Computed values

V5Pt4Ni(101) surface in #123, 7.9 Å slab; BEEF-vdW; mean density of states in a window of roughly ±0.2 eV centred on EF: 1.213 states/eV per atom